Computed values

1. trigonal Bi6Al3Hf15Cs2 [P-3m1]: r2SCAN+rVV10 magnetic moment 0.0 Bohr magnetons per atom
2. rhombohedral Pd5Cs9C5 [R-3]: DFT-r2SCAN (remark: the magnetic order is undecided) magnetic moment 0.1 Bohr magnetons per atom
3. triclinic Rb8Zn8Mo12O49 [P1]: DFT-r2SCAN magnetic moment 0.0 Bohr magnetons per atom
4. Hf3TiC4 [R-3m]: DFT-r2SCAN magnetic moment 0.0 Bohr magnetons per atom
5. rhombohedral Lu4Sr3O9 [R32]: DFT-r2SCAN magnetic moment 0.0 Bohr magnetons per atom
6. Co2Zn2N [P4/mmm]: DFT-r2SCAN magnetic moment 0.0 Bohr magnetons per atom
7. triclinic Pt7Cu6AgCa2O24 [P-1]: r2SCAN+U (remark: the magnetic order is undecided) magnetic moment 0.1 Bohr magnetons per atom
8. monoclinic Ti31TmC32 [Cm]: DFT-r2SCAN (remark: 4f moments left out) magnetic moment 0.0 Bohr magnetons per atom
9. orthorhombic BiCuCs2 [Cmcm]: DFT-PBEsol magnetic moment 0.0 Bohr magnetons per atom
10. Sm2ErAu3Sb4 [I-42d]: DFT-r2SCAN (remark: 4f moments left out) magnetic moment 0.0 Bohr magnetons per atom
11. orthorhombic CuGePS [Pca21]: DFT-r2SCAN magnetic moment 0.0 Bohr magnetons per atom
12. tetragonal AuPd3Mo4 [P4mm]: DFT-PBEsol magnetic moment 0.0 Bohr magnetons per atom
13. triclinic MoV7Ba16F48 [P-1]: r2SCAN+U (remark: the magnetic order is undecided) magnetic moment 0.0 Bohr magnetons per atom
14. orthorhombic Ni4ZrScLa2 [Pmm2]: DFT-r2SCAN magnetic moment 0.0 Bohr magnetons per atom
15. orthorhombic AlGdO3: DFT-HSE06 magnetic moment 0.0 Bohr magnetons per atom
16. orthorhombic Be5Pd2Rh4 [Cmmm]: DFT-r2SCAN magnetic moment 0.0 Bohr magnetons per atom
17. rhombohedral ordered In0.5Ga0.5Te [R3m]: r2SCAN+rVV10 magnetic moment 0.0 Bohr magnetons per atom
18. monoclinic MnZn2CaN16H32Cl8 [P2/m]: r2SCAN+rVV10 (remark: the magnetic order is undecided) magnetic moment 0.1 Bohr magnetons per atom
19. tetragonal TaHf4N4 [I4/m]: DFT-r2SCAN magnetic moment 0.0 Bohr magnetons per atom
20. Mg3WN4 [Pm]: DFT-r2SCAN magnetic moment 0.0 Bohr magnetons per atom
21. trigonal Pb2Zr7C6 [P-3m1]: DFT-r2SCAN magnetic moment 0.0 Bohr magnetons per atom
22. hexagonal Sc7Pb2N6 [P-6m2]: r2SCAN+rVV10 magnetic moment 0.0 Bohr magnetons per atom
23. monoclinic Nb2HfY4O12 [C2/m]: DFT-r2SCAN magnetic moment 0.0 Bohr magnetons per atom
24. K8Ba8Nb8PoS31 [Pm]: HSEsol magnetic moment 0.0 Bohr magnetons per atom